Calculated properties

According to r²SCAN, Y8GeP3S4(01-12) surface (space group R-3m) (Y4P2S2-terminated, with Y4GePS2 beneath) has a workfunction of 2.68 eV. According to HSE, the (0001) surface of BaNi2(PO4)2 (space group R-3) (ending in half a plane of Ba over O, from the bulk band edges) has an electron affinity of 0.15 eV. At the r2SCAN with HSE06 band edges level, S_O in Na2Ba2UO2S4 (space group P-1) shows a 300 K emission peak width (FWHM) for capture of a CBM electron by the +1 charge state of 0.48 eV. According to r2SCAN with HSE06 band edges, Sb_Ge in Na8GeAs4 (space group Fd-3m) (remark: further charges may be stable) has a number of unpaired spins in charge state +1 of 0.00 and a number of unpaired spins in charge state 0 of 1. According to r2SCAN+U+rVV10, Li2CeMnCl8 (space group P2/m) has a magnetization of 0.20 T. At the r2SCAN+rVV10 level, Sb2SiTe4 (space group R-3m) shows an exfoliation energy of 20.8 meV/Å², an E_exfol/atom of 46 meV/atom and an ionization potential (IP) of the isolated layer of 4.75 eV. According to r2SCAN with HSE06 band edges, W_i in La2W2O9 (space group P-1) has a number of unpaired spins in charge state 0 of 0.00. At the r2SCAN with HSE06 band edges level, interstitial H in Y4Zr3O12 (space group P-1) (remark: further charges may be stable) shows an E(+1/−1) - E_VBM of 3.52 eV and an E_CBM - E(+1/−1) of 2.31 eV.